| Formula | Symmetry | System | Method | Remark | Result |
|---|---|---|---|---|---|
| monoclinic ZrO2 | P21/c | Mg on Zr's site next to Nb on Zr's site, charge -1 | r²SCAN | such values missed their lab check | initial-state O 1s BE shift vs. pristine bulk (one atom, 0.5 Å from defect center) 0.36 eV; initial-state O 1s BE shift vs. pristine bulk (one atom, 2.3 Å from defect center) 0.16 eV; O 1s binding energy shift from the defect-free crystal in the initial-state approximation, for one atom 2.5 Å from the defect centre (lower value of 2 site types at this distance) -0.59 eV; initial-state chemical shift of the oxygen 1s binding energy, referenced to the perfect lattice, for the atom with the higher value of 2 distinct kinds lying 2.5 Å from the centre of the defect 0.24 eV; initial-state chemical shift of the oxygen 1s binding energy, referenced to the perfect host, for the atom with the 3rd highest value among 3 distinct kinds located 2.9 Å from the centre of the defect -0.69 eV; O 1s BE shift vs. defect-free bulk in the initial-state approximation (single atom 2.9 Å from the defect centre, 2nd highest in value of 3 environments at this distance) -0.54 eV |
| monoclinic HfO2 | P21/c | N on O's site next to Sn on Hf's site, charge +1, on the O site with 3 Hf at 2.04 to 2.14 Å | r²SCAN | such values missed their lab check | initial-state O 1s BE shift vs. pristine bulk (one atom, 3.2 Å from defect center) 0.30 eV; initial-state O 1s BE shift vs. pristine bulk (one atom, 3.3 Å from defect center) 0.10 eV; mean O 1s BE shift vs. defect-free bulk in the initial-state approximation (2 atoms 3.6 Å from the defect centre, lower-valued of 2 groups at this distance) 0.16 eV; initial-state chemical shift of the oxygen 1s binding energy, referenced to the perfect lattice, for the atom with the higher value of 2 distinct kinds lying 3.6 Å from the centre of the defect 0.35 eV; initial-state O 1s BE shift vs. pristine bulk (one atom, 3.7 Å from defect center) 0.25 eV; initial-state O 1s BE shift vs. pristine bulk (one atom, 4.0 Å from defect center) 0.50 eV |
| hexagonal La2O3 | P-3m1 | H_i–Zr_La, net charge 0, at the O lattice position having 4 La atoms 2.37 to 2.45 Å away | r²SCAN | such values missed their lab check | initial-state O 1s BE shift vs. pristine bulk (one atom, 1.2 Å from defect center) 0.24 eV; initial-state O 1s BE shift vs. pristine bulk (one atom, 2.0 Å from defect center) -0.30 eV; initial-state chemical shift of the O 1s binding energy with respect to the defect-free host, averaged over 2 atoms located 2.8 Å from the center of the defect 0.23 eV; initial-state chemical shift of the O 1s binding energy with respect to the defect-free host, averaged over 2 atoms located 3.1 Å from the center of the defect 0.01 eV; initial-state O 1s BE shift vs. pristine bulk (one atom, 3.5 Å from defect center) 0.32 eV; initial-state O 1s BE shift vs. pristine bulk (one atom, 3.6 Å from defect center) 0.33 eV |